Pt_5 on NH-terminated TiN(111), NH filling every site of the next N layer, lowest total energy among the structures sampled, no cluster-surface reaction by r²SCAN+rVV10 (remark: this method missed its lab check; a larger cell may hold a lower, longer shape; rests on an intact structure that is metastable against reacting with the surface; an idealized termination) => energy gain per atom on clustering of isolated adatoms (positive if clustering is favourable) 1.62 eV, adatom detachment energy (one atom, final state an isolated adatom) 2.37 eV, energy per atom relative to the bulk metal 2.28 eV, average energy per atom needed to remove all atoms of the cluster from the surface to vacuum as free atoms 3.83 eV, dissociation energy into adsorbed 3-atom and 2-atom clusters 2.67 eV
a 2-atom Ru cluster on Si(100)-(2×1), with one NH2 and one H on each dimer, and every NH2 on the same side of the row, lowest form found, including any reaction with the surface by r²SCAN+rVV10 (remark: this method missed its lab check; may include a change of the surface itself; an atom lies within the surface; it reacts with the surface, and a lower structure may well be missing) => energy gain per atom on clustering of isolated adatoms (positive if clustering is favourable) 0.05 eV